Computed values

rev-vdW-DF2 gives an ultrathin sheet of SnGeBi4Te8 (space group No. 12) (number of layers: 2) a cleavage energy Ecl of 0.33 J m-2.
PBE+D3(BJ) predicts that an ultrathin sheet of BiSb3Te6 (space group No. 8) (number of layers: 2) has a cleavage energy Ecl of 0.47 J m-2.
PBE+D3(BJ) gives an ultrathin sheet of ZrSSe (space group No. 156) (number of layers: 4) a cleavage energy Ecl of 0.45 J m-2.
PET-MAD-S 1.6+D3(BJ) (machine-learned potential) gives an ultrathin sheet of SnGe2S3Se3 (space group No. 157) (number of layers: 1) a cleavage energy Ecl of 0.33 J m-2.
PBE+D3(BJ) predicts that an ultrathin sheet of Y2Se3 (space group No. 166) (number of layers: 3) has a cleavage energy Ecl of 0.34 J m-2.
PBE+D3(BJ) predicts that a sheet of Sn3SSe5 (space group Cm) (2 layers) has a cleavage energy Ecl of 0.36 J m-2.
PBE+D3(BJ) gives an ultrathin sheet of As2Te3 (space group No. 12) (number of layers: 1) a cleavage energy Ecl of 0.56 J m-2.
PBE+D3(BJ) predicts that an ultrathin sheet of ordered Hf0.75Ti0.25S2 (space group No. 10) (number of layers: 1) has a cleavage energy Ecl of 0.42 J m-2.